With HSE06, we obtain for a two-dimensional (2D) nanosheet of Cd<sub>2</sub>SSe a theoretical minimum direct band gap of 1.438 eV.
With LDA, we obtain for BaSrZr2O6 (space group Pmm2) (+3% uniaxial strain along [001], other dimensions held) (remark: doubtful) a directionally averaged hole effective mass (harmonic mean) of 2.463 mₑ.
With r2SCAN, we obtain for trigonal TiNb<sub>2</sub>Mo<sub>3</sub>N<sub>6</sub> (space group P3m1) (shear strain of +4.5% between the [11-20] and [1-100] directions) an average nearest-neighbor distance of 2.166 Å, a minimum first-shell coordination distance d<sub>min</sub> of Ti of 2.106 Å and a distance from titanium to the furthest atom in its first coordination sphere of 2.152 Å.
With LDA, we obtain for a two-dimensional (2D) nanosheet of BiSbSTe<sub>2</sub> (-1% in-plane biaxial strain) a theoretical energy gap of 0.8 eV.